Formula & Space group & System & Theory & Result \\
\hline
CuO14P4V2 & P21/c & - & r2SCAN+U shifted to the HSE06 gap & calculated blueshift of the absorption onset from the bandgap 0.03 eV; direct absorption onset at α = 10 μm⁻¹ 2.60 eV; direct-transition absorption coefficient α(589 nm) 0.00 per μm; η_max of an ideal 0.5 μm thick solar cell (direct transitions only) 9.0 % \\
Na3OPS3 & Cmc21 & - & r2SCAN shifted to the HSE06 gap & refractive index n_a at 589 nm 2.00; index of refraction for b-polarized light (589 nm) 1.98; n (E ∥ c, λ = 589 nm) 1.82 \\
C17H10BrNO3 & P-1 & - & r2SCAN+rVV10 & m_e* at 3° from b 2.3 m₀; conduction-band effective mass 2° off the bc-plane normal 8.8 m₀ \\
AgCaSn2 & Cmcm & - & DFT (r2SCAN) & N(E_F) including spin-orbit coupling 0.35 per eV per atom \\
Bi3La & Cmcm & - & r2SCAN+rVV10 & spectral width of the hyperbolic regime 0.00 eV; average interband ε₂ between 800 and 2500 nm 43 \\
Cl6LaNp & P-6 & 237Np nuclear gamma resonance (NGR) spectrum & DFT (r2SCAN) & Np isomer shift δ (vs. NpAl2) 35 mm/s \\
CrFeMgO4 & P4122 & - & r2SCAN+U & stiffness matrix element C11 290 GPa; stiffness matrix element C12 101 GPa; stiffness matrix element C13 147 GPa; stiffness matrix element C33 249 GPa; stiffness matrix element C44 98.3 GPa; stiffness matrix element C66 50.8 GPa \\
TiZnZr2 & P4/mmm & - & DFT (r2SCAN) & log-log slope of magnetic moment versus volume 2.99; bulk modulus (K) 96.0 GPa \\
La3NiSi3 & C2/m & - & DFT (r2SCAN) & formation energy from the elements -0.8 eV per atom \\
CuNiMn4Se8 & F-43m & - & DFT (r2SCAN) & modulus of elasticity in shear 24.3 GPa; Young's modulus 65.2 GPa; Poisson coefficient 0.34; density 5.71 g cm⁻³; bulk modulus (K) 69.1 GPa; universal anisotropy factor A_U 0.51 \\
HfNiP2 & P4/nmm & - & DFT (r2SCAN) & closest Ni–P contact distance 2.27 Å; smallest phosphorus–phosphorus separation d_min 2.53 Å; closest Hf–P contact distance 2.71 Å \\
Ga2InZr2 & P4/mbm & - & DFT (r2SCAN) & formation energy from the elements -0.6 eV per atom \\